Simulation summary

[DFT (r2SCAN)] ZrTaSi₂ (space group Pmmm): density of electronic states g(E) within roughly 0.2 eV on either side of the Fermi level = 0.482 states/eV per atom, mean Fermi speed = 6.198 10⁵ m/s
[DFT (PBEsol)] ZrW₃TiC₅ (space group R3m), +2.4% biaxial strain in the (0001) plane, other dimensions held (remark: doubtful): energy difference ΔE with respect to the unstrained lattice = 26.28 meV atom⁻¹
[PET-OMat-S (machine-learned potential)] Pt3Co2Al5 (space group C2/m): volume per atom = 13.6 Å³ per atom
[DFT (PBE)] TiSiN₂O (space group Cm): avg. NN distance at the Ti site (4 neighbors) = 1.930 Å